Computed values

r2SCAN+rVV10 predicts that the reaction Hf(NMe2)4 → C8H23HfN4* + H* (by C-H scission; Hf(NMe2)4 = tetrakis(dimethylamido)hafnium) at a full inhibitor layer of butanal (bound by butanal → C4H7O* + ½ H2; 4.0 per nm²) on clean W(110) (1.48 nm² of surface per supercell) (remark: an unconfirmed saddle) has a Bader charge of the reacting W atom at the transition state of 0.15 e, a Bader charge of the reacting C atom at the transition state of 0.52 e and a Bader charge of the reacting H atom at the transition state of -0.27 e.

r2SCAN+rVV10 gives the reaction [C4H9S]* + MoCl5 → Cl* + [C4H9S]MoCl4 at a full inhibitor layer of butanethiol (bound by BuSH + OH* → C4H9S* + H2O; 4.1 per nm²) on a-WO<sub>3</sub> with 4.1 OH/nm² (W native oxide model) (1.46 nm² of surface per supercell) (remark: an unconfirmed saddle; one patch of a glass that a learned potential made) a Bader charge of the reacting W atom at the transition state of 2.91 e, a Bader charge of the reacting S atom at the transition state of -0.39 e, a Bader charge of the reacting Mo atom at the transition state of 2.12 e and a Bader charge of the reacting Cl atom at the transition state of -0.59 e.